Simulation summary

r2SCAN+rVV10 gives the band of the symmetric C-H stretch of CH3 bonded to C (mixed with the antisymmetric C-H stretch of CH2 bonded to C and N; one mode per cell) at the reacting site after the step (O)2Hf(NEtMe)2* + H2O → (O)2Hf(NEtMe)(OH)* + HNEtMe (earlier: Hf(NEtMe)4 binds at O-H and loses NEtMe as HNEtMe, then the grafted group loses NEtMe as HNEtMe to another O-H) on a-SiO2 terminated by OH at an areal density of 4.1 nm⁻² (cell covering 1.5 square nanometres) (remark: one small patch, and a learned potential made the glass; the product may have lower forms) a mean length of the stretching bonds of 1.093 Å, a Cartesian force constant between the bond's two atoms (along the bond) of 29.8 eV/Å² and a share of the named motion in the band of 59 %.